| crystal | symmetry | case | method | remark | result |
|---|---|---|---|---|---|
| As4 La2 Ni3 Pt1 | C222, orthorhombic | cobalt substituting for nickel (5-fold site), 1 in every 9 substituted | r2SCAN | - | substitution energy 0.32 eV |
| Au1 Ir2 Te4 | Fd-3m, cubic | phosphorus substituting for tellurium, 1 in every 32 substituted | PBEsol | - | density of states within about 0.4 eV of the Fermi energy 0.375 states/eV per atom |
| Na4HgP2 | R-3m | (11-20) surface, 12.4 Å film | revTPSS | - | VBM depth below vacuum 3.50 eV |
| Hg1 Mg1 S3 Zn1(010) | Imm2, orthorhombic | 8.0 Å thick film | HSE06 | - | calculated band gap 2.54 eV |
| Ca5YAg3 | Amm2 | - | LDA | - | density of states within about 0.4 eV of the Fermi energy 0.932 states/eV per atom |
| Al3 Bi1 Ga1 P3 | Cm, monoclinic | - | PBEsol | - | atomic volume 22.8 Å^3/atom |
| Cu1 Mn2 Pt1 | F222, orthorhombic | - | r²SCAN+rVV10 | not the ground state | magnetic moment per atom 2.10 μB/atom |
| lanthanum lutetium oxide (LaLuO3) | R-3, rhombohedral | - | WC | - | ΔE_f -3.57 eV per atom |
| MoNi5 | F-43m | Ti substituting for Mo, 1 in 4 | HSE06 | - | density of states within about 0.4 eV of the Fermi energy 0.529 states/eV per atom |
| Na4AlGaF10 | C2/m | - | N12-SX | - | calculated band gap 8.28 eV |
| Mo1 P2 Pd1 | P6_3/mmc, hexagonal | neutral phosphorus on the palladium site, 32-atom simulation cell | PBEsol | - | density of states within about 0.4 eV of the Fermi energy 0.395 states/eV per atom |
| Cu1 Ir4 Ni5 Pt4 | P-1, triclinic | - | r2SCAN | - | atomic volume 13.3 Å^3/atom |
| ZrS3 | P21/m | C substituting for S (site 1 of 3), 1 in 24 | vdW-DF-C09 | doubtful: it includes the strain energy of another functional's geometry | substitution energy 4.59 eV |
| aluminum diboride (AlB2) | P6/mmm, hexagonal | molybdenum substituting for aluminum, 1 in every 24 substituted | r2SCAN | doubtful | density of states within about 0.4 eV of the Fermi energy 0.126 states/eV per atom |
| B2 Ni7 Sc3 | C2/m, monoclinic | neutral interstitial nitrogen atom, pure-element reservoirs, 36-atom supercell | PBEsol | - | defect formation enthalpy ΔH_f -0.21 eV |
| Y4Ag3Ga | R-3m | neutral Ag-on-Y antisite (next to 5 Ag and 3 Ga), 32-atom cell, from the pure elements | rMS-RPBEl | doubtful: it includes the strain energy of another functional's geometry | defect formation enthalpy ΔH_f 1.10 eV |
| Hf3AlN2 | P63/mmc | neutral Al-on-Hf antisite (6-fold site), 48-atom cell | r2SCAN | - | mean radial shift ⟨Δr⟩ of the defect's first neighbours (negative if inward) -0.114 angstrom; maximum atomic displacement in the host lattice 0.114 angstrom |
| Mg1 Ni1 Zn11 | P-1, triclinic | gallium substituting for zinc (next to 10 Zn), 1 in every 22 substituted | r²SCAN+rVV10 | - | density of states within about 0.4 eV of the Fermi energy 0.286 states/eV per atom |
| Co3 Ti2 Y1(110) | P4/mmm, tetragonal | 8.4 Å thick film | r2SCAN | - | density of states within about 0.2 eV of the Fermi energy 0.931 states/eV per atom |
| Bi3 In1 Te4 | I4/mmm, tetragonal | neutral tellurium vacancy (next to 4 Bi and 2 In), pure-element reservoirs, 40-atom supercell | BEEF-vdW | doubtful: it includes the strain energy of another functional's geometry | defect formation enthalpy ΔH_f 0.18 eV |
| TiRuAl5 | P4/mmm | - | WC | - | density of states within about 0.4 eV of the Fermi energy 0.437 states/eV per atom |
| rock-salt GaTe | Fm-3m | S substituting for Te, 1 in 27 | LDA | doubtful: it includes the strain energy of another functional's geometry | substitution energy -0.34 eV |
| P1 Pd1 Sr1 | P2_13, cubic | cobalt substituting for palladium, 1 in every 8 substituted | PBEsol | - | substitution energy 0.68 eV |
| Cd5 S7 Zn2 | Cm, monoclinic | neutral sulfur vacancy (site 4 of 7), 28-atom simulation cell | HSE06 | - | calculated maximum bandgap in the neighbourhood of the Fermi energy 2.301 eV; calculated E_LUMO − E_HOMO 2.301 eV |